Simulation summary

The neutral V_Zr defect in HfZrBi [No. 107] (27-atom cell, from the pure elements) was studied in r2SCAN, where its E_f equals 1.82 eV.
Within HSE06, the (100) surface of RhPt2Cu8 [C2/m] (12.7 Å film) is found to have a density of states within about 0.2 eV of the Fermi energy of 0.243 states/eV per atom.
The neutral Niᵢ defect in RuNiAl₁₂ [No. 38] (28-atom cell, from the pure elements) was studied in OFR2 (remark: doubtful: it includes the strain energy of another functional's geometry), where its E_f equals -0.82 eV.
Within PBEsol, CuSnSbSe₃ [No. 11] (remark: doubtful: the gap is so narrow that the bands may be inverted) is found to have a harmonic average of the effective mass of holes over crystal directions of 0.230 m₀.
Within r2SCAN+rVV10, Ni₇Al(100) [No. 139] (7.0 Å film) is found to have a density of states within about 0.2 eV of the Fermi energy of 1.027 states/eV per atom, a spin polarisation in the vicinity of the Fermi level of -64.52 % and a max. atomic spin moment ms of 0.808 μ_B.
CuPdAu₇ [No. 149] was studied in EAM (force field), where its average volume per atom equals 16.2 Å³ per atom.
The Si_O defect in rutile-type RuO₂ (1 in 16) was studied in r2SCAN, where its substitution energy E_sub equals 5.22 eV.
Within r2SCAN, TiCo₂Al(100) [No. 44] (6.2 Å film) (remark: doubtful: it includes the strain energy of another functional's geometry) is found to have a γ_surf of 2.27 J m⁻².